{"compound": "orthorhombic Hf4Ti4Al15Ga", "space_group": "Imm2", "system": "pair in the close arrangement", "method": "DFT-HSE06", "remark": "doubtful: it includes the strain energy of another functional's geometry", "interaction energy of the pair (negative for attraction) [eV]": 0.033}
{"compound": "orthorhombic TiNb5Mo6", "space_group": "Immm", "system": "(001) slab, 6.8-Å-thick slab", "method": "DFT-HSE06", "work function [eV]": 4.8}
{"compound": "orthorhombic Ge2Si", "space_group": "Cmc21", "method": "DFT-r2SCAN", "volume [Å³/atom]": 22}
{"compound": "rhombohedral Ti3Nb2Al2C3", "space_group": "R-3m", "system": "neutral niobium vacancy, cell size N_atoms = 40", "method": "DFT-r2SCAN", "density of states within about 0.4 eV of the Fermi level [states/eV per atom]": 0.379}
{"compound": "monoclinic TiNbSi4", "space_group": "C2/m", "system": "(100) slab, 20.4-Å-thick slab", "method": "HSE12s", "work function [eV]": 4.3}
{"compound": "tetragonal Pb2SSe", "space_group": "P4/nmm", "system": "(100) slab, 13.0-Å-thick slab", "method": "TASK", "electron affinity [eV]": 2.6}
{"compound": "tetragonal Hf2VC3", "space_group": "I4/mmm", "system": "(110) slab, 9.0-Å-thick slab", "method": "DFT-r2SCAN", "mean distance to the nearest neighbour [Å]": 2.125, "distance between the film's outermost nuclei [Å]": 6.852, "shortest distance between two atoms [Å]": 1.934}
{"compound": "rutile stannic oxide", "space_group": "P42/mnm", "method": "mTASK", "median energy of the optical transitions [eV]": 11.37}
{"compound": "6H-barium titanium oxide", "method": "HISS", "computed widest gap near the Fermi level [eV]": 4.119, "computed gap between filled and empty levels [eV]": 4.119, "experiment": "BaTiO3 (perovskite, P4mm): band gap 3.22 eV"}
{"compound": "Ag3MnF7", "system": "slab cut parallel to the (010) plane, around 11 Å in thickness, indices relative to the ordered structure's axes", "method": "DFT-HSE06", "computed band gap [eV]": 2.3}
{"compound": "monoclinic Zr2VN2", "space_group": "C2/m", "system": "(001) slab, 11.0-Å-thick slab", "method": "MACE-MPA-0 (machine-learned potential)", "surface energy [J/m2]": 1.9}
{"compound": "orthorhombic Y2InN", "space_group": "Cmcm", "system": "(001) slab, 4.8-Å-thick slab", "method": "TM", "remark": "doubtful: it includes the strain energy of another functional's geometry", "surface energy [J/m2]": 1.2}
{"compound": "YAgSnTe3", "space_group": "P21/m", "method": "PET-OMAD-S (machine-learned potential)", "bulk modulus [GPa]": 41}
{"compound": "tetragonal La2Pd2Ge", "space_group": "P4/mbm", "system": "(101) slab, 10.6-Å-thick slab", "method": "DFT-HSE06", "work function [eV]": 2.9}
{"compound": "tetragonal Mn3AgN", "space_group": "P-4m2", "system": "neutral nitrogen on the silver site, relative to the pure elements, supercell of 30 atoms", "method": "PET-OMat-S (machine-learned potential)", "remark": "doubtful", "defect formation energy [eV]": 0.8}
{"compound": "tetragonal Hf2Au3", "space_group": "P4/nmm", "method": "PET-OMat-S (machine-learned potential)", "energy of formation [eV/atom]": -0.6}